DFT-r2SCAN gives the orthorhombic YCoC2 (100) surface in Amm2 (spin-restricted) a surface energy σ of 2.0 J m⁻².
DFT-r2SCAN predicts that the cubic iron ditelluride (221) surface in Pa-3 has a surface energy σ of 0.5 J m⁻².
DFT-r2SCAN predicts that the rhombohedral Y2PtAs2 (10-17) surface in R-3m has a surface energy σ of 1.0 J m⁻².
DFT-r2SCAN predicts that the cubic Fe3Rh (110) surface in Fm-3m has a surface energy σ of 2.4 J m⁻².
DFT-r2SCAN gives the orthorhombic tungsten silicide (100) surface in Pnma a surface energy σ of 2.5 J m⁻².
r2SCAN+U predicts that the triclinic lithium iron(III) diphosphate (011) surface in P-1 has a surface energy σ of 0.6 J m⁻².
DFT-r2SCAN predicts that the hexagonal CaPd4Ga3 (10-15) surface in P6_3/mmc has a surface energy σ of 1.1 J m⁻².
DFT-r2SCAN gives the trigonal Li3LaAs2 (01-11) surface in P-3m1 a surface energy σ of 0.6 J m⁻².